Simulation summary

We ran HSE06 (partly with r2SCAN force constants) + T-matrix on a Li dopant on a C site in zinc-blende SiC (+3 charge state, Li relaxes to an interstitial-like position next to the vacated site) (remark: not checked against measurements; the defect's scattering is probably a little low; a weak resonance can come from the cell's size; from a small supercell, whose images affect the defect strongly) and found that its ν_res for phonon scattering is 5.3 THz.